Calculated properties

Crystal  Space group  Case  Method  Remark  Result
Ni3Al  Pm-3m  oxygen trapped by the aluminum vacancy, O with 4 Ni and 1 Al neighbors  DFT-r2SCAN  not checked against measurements; run without spin, though r2SCAN would give the crystal moments  interstitial O–vacancy binding energy without zero-point correction (positive = attractive) 1.13 eV; binding energy E_b between the vacancy and the O interstitial (zero-point vibrations included, positive if binding is favourable) 1.13 eV
β-Ga2O3  C2/m  As on O's site, on the O site with 4 Ga neighbours at a mean 2.01 Å, net spin 1 μB at charge +4 and 0 μB at charge +3  DD-r2SCAN  it has rearranged away from the named sites; one charge is never the lowest (negative U); an unsure charge correction; such values missed their lab check  lattice relaxation energy in charge state +4, starting from the relaxed structure of charge state +3 1.70 eV; lattice relaxation energy in charge state +3, starting from the relaxed structure of charge state +4 1.58 eV
reaction Si2* → 2 Si* on Si-terminated MnP-type RhSi(011) (axes b < a < c)  -  -  rev-vdW-DF2  not checked against measurements  reaction energy with each species adsorbed separately -0.46 eV
a free-standing (110) film of 2 cation layers cut from rutile (P42/mnm) GeO2  -  bare  r2SCAN+rVV10  not checked against measurements  cation sublattice layer spacing L1–L2 (L1 at the surface, both faces averaged) 3.180 Å
2×1-reconstructed Si(001) with rebonded SB steps, otherwise H-terminated  -  reaction Br* + H* → HBr(g) (recombinative desorption) at the two atoms of the upper terrace's last dimer (Ge-Br and Ge-H), A = 4.73 nm² per surface cell  transition-state theory on rev-vdW-DF2//r2SCAN+rVV10  r2SCAN+rVV10 missed its lab check on barriers; a lower path may exist; the products lie above the transition state; the saddle may be that of another motion  decadic logarithm of the kinetic constant for passing over the barrier, k in s⁻¹, at 400 °C 1.4; decadic logarithm of the kinetic constant for passing over the barrier, k in s⁻¹, at 600 °C 4.4; decadic logarithm of the kinetic constant for passing over the barrier, k in s⁻¹, at 800 °C 6.3; decadic logarithm of the kinetic constant for passing over the barrier, k in s⁻¹, at 1000 °C 7.6
amorphous multicomponent oxide with In, Ga and Zn cations in a mole ratio of 3:1:2  -  O atom (bonded to 3 In and 1 Zn; 3.39 Å from the defect) at an O vacancy (charge 0; the missing O was bonded to 1 In, 1 Ga and 2 Zn; nearest metals Ga at 1.7 Å, Zn at 1.8 Å, Zn at 1.9 Å, In at 2.6 Å and Ga at 3.3 Å)  LAK on r2SCAN geometries  such values missed their lab check; a learned potential made the glass  ¹⁷O C_Q -2.29 MHz
monoclinic HfO2  -  nitrogen–nitrogen complex (N_{i}–N_{i}), +4 charge state, C_i symmetry  HSE06 at r2SCAN's lattice  -  N–O separation averaged over 2 neighbouring O atoms around the defect's other N atom 1.394 Å; mean separation of one of the defect's two nitrogen atoms from 2 neighbouring oxygen atoms 1.394 Å
low-density a-InGaZnO4 model with ρ = 4.75 g·cm⁻³  -  Ga atom (bonded to 4 O; 3.79 Å from the defect) at interstitial H (charge -1; as a hydroxyl; nearest metals Zn at 2.4 Å, Zn at 2.4 Å, Zn at 2.5 Å, Zn at 2.5 Å and Ga at 2.6 Å)  DFT-r2SCAN  such values missed their lab check; a learned potential made the glass; it may ionize in a larger cell; metals trap two of the electrons, and in HSE06 such forms are almost never as stable as charge +1; the sign means little, as η is near 1  ⁷¹Ga C_Q -13.7 MHz; asymmetry parameter η of the electric field gradient tensor 0.93
the aqueous cleavage of the Si-O bond of Si(OSiH3)F2-OSiH3 (a cluster model of SiO2) by water (helped by H3PO4)  -  3 further explicit waters, etchant at 1 mol/L, associative path  ωB97M-V/SMD//B3LYP-D4  this method missed its lab check  ΔG‡(25 °C, largest rise from reactants or any earlier minimum) 56.9 kJ/mol; lg(k/s⁻¹) per bond from Eyring theory at 25 °C and c(etchant) = 1 mol/L 2.8; log10 of the bimolecular Eyring rate constant per bond (L mol⁻¹ s⁻¹, 25 °C, dilute limit) 2.8
2H-MoSe2  -  substitutional tin impurity at the molybdenum site (SnMo)  r2SCAN+rVV10  -  shortest Sn–Se bond length, q = -2 2.62 Å; off-centre displacement of the Sn atom at charge -2 0.07 Å
SiO2/Si3N4 stack (structure 2)  -  O atom (bonded to 2 Si at 1.68 to 1.69 Å with an angle of 116°; 2.1 Å into the amorphous Si3N4 from the interface) in a stack  r2SCAN ΔSCF on HSE06 geometries  atoms' shifts narrowly missed their lab check; one small model of the interface; includes this model's interface dipole  O 1s core-level shift with respect to the mean binding energy in the a-SiO2 interior -0.75 eV
CuInP2S6-type monolayer of CuInP2Se6  -  in a form with no polar shift, on the polar form's lattice  DFT-PBEsol  not checked against measurements  total energy minus that of the polar form 61 meV per 10-atom cell
a-Si3N4 with 4.3 NH2/nm² and 4.3 NH/nm²  -  reaction N-H* + Ru(tmm)(CO)3 → N-Ru(CO)3(tmm·H)* (Ru(tmm)(CO)3 = tricarbonyl(trimethylenemethane)ruthenium) at a full inhibitor layer of benzoic acid (bound by PhCOOH + NH2* → C7H5O2* + NH3; 4.3 per nm²), A = 1.16 nm², P = 10 Pa  transition-state theory on ωB97M-V//r2SCAN+rVV10  not checked against measurements; from a constrained structure, not a true saddle; its edge-sharing tetrahedra may be unusually reactive; one patch of a glass that a learned potential made; the slab has a lower form; with estimated vibrations  Arrhenius E_a of the reaction from the adsorbed state at 250 °C 4.89 eV; log10 of the rate constant from the adsorbed state in s⁻¹ at 250 °C -33.9; log10 of the reactive sticking coefficient at 250 °C -47.1
dissociative electron capture by gaseous ICl3 to give ICl2⁻ and atomic chlorine  -  -  ωB97M-V//ωB97X-D3(BJ)  not checked against measurements  minimum energy thermochemically required for the reaction at 0 K -2.90 eV
amorphous In-Ga-O with In:Ga = 1:2  -  Ga atom (bonded to 4 O; 3.49 Å from the defect) at interstitial H (charge +1; as a hydroxyl; nearest metals Ga at 2.4 Å, Ga at 2.5 Å, In at 2.6 Å, In at 2.9 Å and In at 3.1 Å)  DFT-r2SCAN  not checked against measurements; a learned potential made the glass; without the cell's charged background, about 0.2 eV higher per unit of positive charge; with the core hole its sign may differ  initial-state contribution to the Ga 1s binding energy shift from the average over Ga atoms in the defect-free film 0.24 eV; initial-state contribution to the Ga 1s binding energy shift, referenced to the same atom with no defect present -0.01 eV
RhH(CO)4···H pre-reaction complex for gas-phase abstraction leading to Rh(CO)4 + H2  -  calculated as a doublet  ωB97M-V//ωB97X-D3(BJ)  not checked against measurements  H − H(separated reactants) at 298 K 0.7 kJ/mol